According to r²SCAN, wurtzite AlN with substitutional Zn (8.33% of cations) and substitutional O (8.33% of anions) (stress-free, one quasi-random Al44Zn4N44O4 cell, single domain) (remark: the same calculation in r2SCAN+rVV10 missed its lab check) has a d33 piezoelectric coefficient of 5.0 pm/V, a d31 piezoelectric coefficient of -2.0 pm/V, a d15 piezoelectric coefficient of -2.7 pm/V and an effective piezoelectric coefficient d33,f of a clamped film along c of 3.80 pm/V.
According to LDA, silicon-doped wurtzite GaN (6.25% of the cation sites) with 2.08% compensating cation vacancies (stress-free, one quasi-random Ga44Si3N48 cell, single domain) (remark: the same calculation in r2SCAN+rVV10 missed its lab check) has a d33 piezoelectric coefficient of 2.8 pm/V, a d31 piezoelectric coefficient of -1.5 pm/V, a d15 piezoelectric coefficient of -3.5 pm/V and an effective piezoelectric coefficient d33,f of a clamped film along c of 2.12 pm/V.
According to LDA, wurtzite Al0.75Sc0.25N with In on 8.33% of the cation sites (stress-free, one quasi-random Al32Sc12In4N48 cell, single domain) (remark: the same calculation in r2SCAN+rVV10 missed its lab check) has a d33 piezoelectric coefficient of 16.5 pm/V, a d31 piezoelectric coefficient of -6.3 pm/V, a d15 piezoelectric coefficient of -3.5 pm/V and an effective piezoelectric coefficient d33,f of a clamped film along c of 9.45 pm/V.
At the r2SCAN+rVV10 level, Pca2₁ ZrO2 with Ce on 6.25% of cation sites, the dopants filling neighbouring cation planes one after another along b (stress-free, Zr30Ce2O64 cell, single domain, axis 1 the long one and 3 along the polarization as counted from fluorite) (remark: not checked against measurements) shows a d33 piezoelectric coefficient of -3.4 pm/V, a d31 piezoelectric coefficient of -2.2 pm/V, a d32 piezoelectric coefficient of -3.1 pm/V, a d15 piezoelectric coefficient of -2.6 pm/V, a d24 piezoelectric coefficient of 8.6 pm/V and an effective piezoelectric coefficient d33,f of a clamped film along c of -5.21 pm/V.